Simulation summary

the aqueous complexation of [Ge(OH)4] by HF to produce [GeF(OH)3(H2O)] was studied in r2SCAN-D4/SMD//B3LYP-D4 with no outer waters (remark: not checked against measurements, and ωB97M-V/SMD's mean absolute error on binding constants is 8.1 log units), where its logarithmic equilibrium constant log K at 25 °C equals 3.7. Within r2SCAN-D4/SMD//B3LYP-D4 with no outer waters and a literature proton hydration energy, the complexation equilibrium [SnCl(OH)3(H2O)2] + H⁺ + Cl⁻ ⇌ [SnCl2(OH)2(H2O)2] + H2O in aqueous medium (remark: not checked against measurements, and ωB97M-V/SMD's mean absolute error on binding constants is 8.1 log units) is found to have a logarithmic equilibrium constant log K at 25 °C of 9.0. Within LC-ωPBE-D3(BJ)/SMD//B3LYP-D4 with no outer waters, the aqueous equilibrium [Hf(OH)2(H2O)6]²⁺ + C2H8O7P2 ⇌ [Hf(C2H6O7P2)(H2O)6]²⁺ + 2 H2O (ligand, in any protonation state: 1-hydroxyethane-1,1-diphosphonate) (remark: not checked against measurements, and ωB97M-V/SMD's mean absolute error on binding constants is 8.1 log units) is found to have a logarithmic equilibrium constant log K at 25 °C of 20.4. the aqueous equilibrium [TiO(OH)4]²⁻ + C3H4O4 ⇌ [TiO(C3H2O4)(OH)2]²⁻ + 2 H2O (ligand, in any protonation state: malonate) was studied in PBE0-D3(BJ)/SMD//B3LYP-D4 with no outer waters (remark: not checked against measurements, and ωB97M-V/SMD's mean absolute error on binding constants is 8.1 log units), where its logarithmic equilibrium constant log K at 25 °C equals 21.7.